Simulation summary

An O atom (bonded to 2 In and 2 Ga at 1.88 to 2.41 Å) in amorphous In-Ga oxide (In:Ga = 2:1) (defect-free, quenched sample 5) was studied in HSE06 on r2SCAN geometries (remark: such values missed their lab check; a learned potential made the glass), where its ¹⁷O C_Q equals 2.36 MHz.
Ge on Al's site next to Si on Al's site in alpha-Al2O3 in R-3c (in its lowest form at each charge) was studied in DD-r2SCAN (remark: the pair may not be bound; its two charges lie on unlike sites or axes; not checked against measurements), where its (2+/0) thermodynamic transition level above the valence band edge equals 6.56 eV, its dε(+2/0)/dP, referenced to the VBM equals 27 meV/GPa and its shift per unit pressure of the (+2/0) trap depth measured from the conduction band edge, E_C − E_T equals 23 meV/GPa.
Within r2SCAN+rVV10, one molybdenum atom adsorbed on a 1T-phase ZrS2 monolayer is found to have a nearest S neighbor distance in the transition-state geometry of the most favorable hop of 2.30 Å, a vertical distance above the clean surface's outermost atom at the saddle of the minimum-barrier hop of 0.57 Å, a Bader charge at the transition state of the lowest-barrier hop of 0.80 e and an absolute Hirshfeld spin moment of the adatom at the saddle point of the easiest hop of 1.62 μ_B.
Within HISS, an N vacancy near the interface of Si3N4 on the polar faces of GaN (1.2 Å into the amorphous Si3N4 from interface 1, the Ga face, (0001), of GaN against Si3N4) (remark: one site in one model; a metastable level in HSE06; the glass itself may hold the carrier; the same calculation in HSE06 missed its lab check) is found to have a (+2/+1) charge transition level above the VBM of GaN of 0.92 eV.
Ba on Zr's site in monoclinic ZrO2 in P21/c (net spin 2 μB at charge +2 and 1 μB at charge +1) was studied in HSE06 hybrid DFT (remark: the same atoms are lower as another defect), where its ΔQ (+2/+1) equals 2.80 amu^½ Å and its largest atomic displacement between the +2 and +1 charge states equals 0.21 Å.
dissociation of adsorbed AlH(CH3)2 into Al(CH3)2* and H* on the Al/Ni-terminated (110) surface of NiAl at a Cp precoverage of 3.7 nm⁻² (1.64 nm² cell) was studied in rev-vdW-DF2 (remark: this method missed its lab check on clean surfaces' barriers; an adsorbed state may be short-lived; the layer rearranges into a higher form than its reference, and a lower one may exist), where its activation barrier for the back reaction starting from separately adsorbed products equals 0.21 eV.
The reaction HF(g) → HF(surface, split or whole) on α-quartz SiO2(0001) with 9.7 F per nm², after adsorption of 0.7 HF per nm² (1.44 nm² cell) was studied in RPBE//r2SCAN+rVV10 (remark: not checked against measurements; a rebuilt layer, which a real surface needn't reach), where its ΔE_r averaged over coverage from 0 to this value equals -0.26 eV.
Na interstitial at the Te-core 30° Shockley partial dislocation in cubic ZnTe in F-43m, cubic (Burgers vector 1/6⟨112⟩, line along ⟨110⟩, glide plane (111), lowest core structure found, one defect per 17.3 Å of line) was studied in r2SCAN meta-GGA (remark: not checked against measurements; includes the potential of a charged line, which depends on the cell), where its charge transition level ε(+2/+1) at the dislocation core, relative to the bulk VBM equals 0.50 eV.
An O atom (bonded to 3 Ga at 1.81 to 2.00 Å) in amorphous Ga-Zn mixed oxide with a molar Ga-to-Zn ratio of 5:1 (defect-free, quenched sample 8) was studied in r2SCAN meta-GGA (remark: such values missed their lab check; a learned potential made the glass), where its ¹⁷O C_Q equals 5.05 MHz and its EFG asymmetry parameter η equals 0.42.
A surface Ta atom (bonded to 10 Ta, and to O and Ru of the adsorbate; 0.1 Å above the adsorbate-free surface's top heavy atom) beside reacted RuO4 (split into ORu (on Ta) and 3 × O (on Ta)) on Ta(110) (clean surface) (coverage 0.81 per nm²) was studied in PBEsol ΔSCF on r2SCAN+rVV10 geometries (remark: its lab check passed, but had no case like this; other products may be lower), where its binding energy of the Ta 4f7/2 photoemission line (zero at the Fermi level, calibrated using one measured line) equals 22.37 eV and its Ta 4f7/2 binding energy shift relative to the substrate peak equals 0.80 eV.
a substitutional Pt impurity at a lattice site 0.3 Å beneath the (10-11) surface of Ru was studied in r2SCAN+rVV10 on rescaled rev-vdW-DF2 geometries (remark: the same calculation in rev-vdW-DF2 missed its lab check on pure metals), where its substitution energy E_sub (Pt on the Ru site, elemental solid reference states) equals -0.79 eV and its E_seg (vs. equivalent site 4.4 Å deep, negative when this site is preferred) equals -0.76 eV.
the reaction Mo((CH3)3CN)2(N(CH3)2)2* → Mo((CH3)3CN)2(CH3NCH2)(N(CH3)2)* + H* on Mo(110) precovered with 2.3 (CH3)3CN per nm² (1.75 nm² cell) was studied in harmonic transition-state theory on r2SCAN+rVV10//rev-vdW-DF2 (remark: the same calculation in rev-vdW-DF2 missed its lab check on clean surfaces' barriers; may be too fast, as any rise to the separated fragments isn't counted), where its 200 °C forward rate constant, log10(k/s⁻¹) equals 8.3, its 300 °C forward rate constant, log10(k/s⁻¹) equals 9.0 and its 400 °C forward rate constant, log10(k/s⁻¹) equals 9.6.
Within HSE06 hybrid DFT, interstitial O near the interface in model 2 of a-SiO2 on a-InGaZnO4 (4.0 Å into the amorphous InGaZnO4 from interface 2, bonded to 2 In + 1 Zn at charge +2, bonded to 2 In + 1 Zn at charge -2) (remark: one site in one model; the defect moves or rebonds away from this site) is found to have a net magnetic moment (spin only) in charge state 0 of 0.00 μ_B, a shortest interatomic distance from the O atom to a bonded neighbour, Zn, charge state 0 of 1.970 Å and a q_IAO(O), charge state 0 of -0.97 e.
Within r2SCAN meta-GGA, a freestanding 0.45-nm-diameter nanowire oriented along the [2-1-10] direction of hexagonal Re in P63/mmc, hexagonal (3 atoms per repeat, 300 K, current along the wire) (remark: not checked against measurements; magnetic here, unlike the bulk, perhaps spuriously; functionals differ widely on its moments; another spin state competes) is found to have a ballistic Landauer conductance of 3.01 G₀, an area-normalized ballistic conductance of 1.46 ×10¹⁵ S/m², a conductance per unit cross section relative to bulk in the ballistic limit of 1.31, a bulk-normalized conductivity (CRTA, same τ as bulk) of 1.08 and a majority-spin fraction of the ballistic conductance of 50 %.
gaseous PbH4 (name: lead tetrahydride) was studied in binary-encounter-Bethe (BEB) theory on Hartree-Fock orbitals with an ωB97M-V threshold (remark: this method missed its lab check; too low, as an outer core shell is left out), where its maximum total ionisation cross section by electron impact equals 6.53 Å².
Ni_Ti in antiferrodistortive SrTiO3 (net spin 1 μB at charge -1 and 2 μB at charge -2) was studied in r2SCAN meta-GGA (remark: one charge is never the lowest (negative U); depends on the cell's size; may include a distortion of the host itself; such values missed their lab check), where its E(q = -1, R_eq of q = -2) − E(q = -1, R_eq of q = -1) equals 0.88 eV, its Huang–Rhys factor for lattice relaxation after the charge-state change -2 → -1, evaluated in charge state -1 equals 22, its effective phonon energy at charge -1, -1/-2 configuration coordinate equals 31 meV, its E(q = -2, R_eq of q = -1) − E(q = -2, R_eq of q = -2) equals 1.00 eV, its Huang–Rhys factor for lattice relaxation after the charge-state change -1 → -2, evaluated in charge state -2 equals 23 and its effective phonon energy at charge -2, -1/-2 configuration coordinate equals 35 meV.